Simulation summary

Task: estimate the r2SCAN+rVV10 result for the reaction O-H* + AlHMe2 → O-AlMe2* + H2 (first ligand exchange) on α-cristobalite SiO2(101) with a single-silanol surface concentration of 4.9 × 10¹⁴ cm⁻² (lateral cell size 1.63 nm²).
Answer: zero-point correction to the barrier height measured from the adsorbed reactants -0.10 eV, zero-point energy of the transition state relative to that of the isolated reactants -0.01 eV, zero-point correction to the adsorption energy of the unreacted molecule 0.09 eV and ΔZPE (separated reactants → separated products) -0.11 eV

Task: estimate the r2SCAN+rVV10 result for the reaction SiH3CH3(g) → SiH2CH3* + H* (dissociative adsorption) at neighbouring atoms of two dimers in one row (bare Si and bare Si) on adsorbate-free Si(001)-(2×1) (lateral cell area of 2.36 nm²).
Answer: ΔZPE‡ (transition state minus adsorbed state) -0.05 eV, ΔZPE of the transition state relative to the separated reactants -0.03 eV and zero-point correction to E_ads before reaction 0.03 eV